r2SCAN meta-GGA predicts that Ca2FeRh2 in Immm has a rigidity modulus of 32.8 GPa, an elastic modulus (E) of 87.2 GPa, a Poisson's ratio of 0.33, a ρ of 5.69 g/cm^3, a B of 83.2 GPa and an elastic anisotropy index Aᵁ of 0.54. r2SCAN+U predicts that Mg2MnSnO6 in R3 has a rigidity modulus of 109 GPa, an elastic modulus (E) of 274 GPa, a Poisson's ratio of 0.26, a ρ of 5.14 g/cm^3, a B of 189 GPa and an elastic anisotropy index Aᵁ of 0.03. r2SCAN meta-GGA gives GdHg in Pm-3m a rigidity modulus of 25.2 GPa, an elastic modulus (E) of 67.4 GPa, a Poisson's ratio of 0.34, a ρ of 11.4 g/cm^3, a B of 68.1 GPa and an elastic anisotropy index Aᵁ of 0.83. r2SCAN meta-GGA gives YMg4Cu in Cmmm a rigidity modulus of 25.0 GPa, an elastic modulus (E) of 64.3 GPa, a Poisson's ratio of 0.28, a ρ of 3.14 g/cm^3, a B of 49.5 GPa and an elastic anisotropy index Aᵁ of 4.5. r2SCAN meta-GGA predicts that scrutinyite (PbO2) has a rigidity modulus of 45.8 GPa, an elastic modulus (E) of 123 GPa, a Poisson's ratio of 0.34, a ρ of 9.66 g/cm^3, a B of 122 GPa and an elastic anisotropy index Aᵁ of 0.64. Experimentally, it has a density of 9.8 g/cm³ (α, columbite, X-ray density) and a bulk modulus of 141 GPa (II). r2SCAN meta-GGA predicts that La2GaSi3 in Imm2 has a rigidity modulus of 48.2 GPa, an elastic modulus (E) of 120 GPa, a Poisson's ratio of 0.25, a ρ of 5.39 g/cm^3, a B of 78.2 GPa and an elastic anisotropy index Aᵁ of 0.37. r2SCAN meta-GGA predicts that TaRhPtZn in I-4m2 has a rigidity modulus of 86.0 GPa, an elastic modulus (E) of 231 GPa, a Poisson's ratio of 0.34, a ρ of 15.2 g/cm^3, a B of 241 GPa and an elastic anisotropy index Aᵁ of 1.7. r2SCAN meta-GGA gives Ta8W2Mo in C2/m a rigidity modulus of 78.5 GPa, an elastic modulus (E) of 211 GPa, a Poisson's ratio of 0.34, a ρ of 16.6 g/cm^3, a B of 225 GPa and an elastic anisotropy index Aᵁ of 0.14. r2SCAN meta-GGA gives PdCuAl in Cmcm a rigidity modulus of 58.0 GPa, an elastic modulus (E) of 156 GPa, a Poisson's ratio of 0.34, a ρ of 8.19 g/cm^3, a B of 165 GPa and an elastic anisotropy index Aᵁ of 2.4. r2SCAN meta-GGA gives Sc3Zn in Immm a rigidity modulus of 44.8 GPa, an elastic modulus (E) of 109 GPa, a Poisson's ratio of 0.22, a ρ of 3.86 g/cm^3, a B of 64.6 GPa and an elastic anisotropy index Aᵁ of 0.56. r2SCAN meta-GGA predicts that MgNiP in P4/nmm has a rigidity modulus of 62.0 GPa, an elastic modulus (E) of 158 GPa, a Poisson's ratio of 0.27, a ρ of 4.51 g/cm^3, a B of 116 GPa and an elastic anisotropy index Aᵁ of 0.13. r2SCAN meta-GGA gives Ti2Pt9Au in P4/mmm a rigidity modulus of 85.6 GPa, an elastic modulus (E) of 230 GPa, a Poisson's ratio of 0.34, a ρ of 18.5 g/cm^3, a B of 245 GPa and an elastic anisotropy index Aᵁ of 0.26.